Crystal	Space group	Method	Remark	Energy of mixing from Ag2UF8 and Li2UF8 in the I4/mmm structure [meV/atom]
tetragonal Ag1 F8 Li1 U1	I-4m2, #119	GGA-PBEsol	doubtful: the cell and its end members may not have kept one structure	17.85